[DFT-r2SCAN] ordered Sn0.5Ge0.5InP2 [No. 42], neutral Ge vacancy defect (Vac_Ge), 32-atom simulation cell: near-Fermi-level density of states (DOS, window half-width ≈ 0.4 eV) = 0.128 states/eV per atom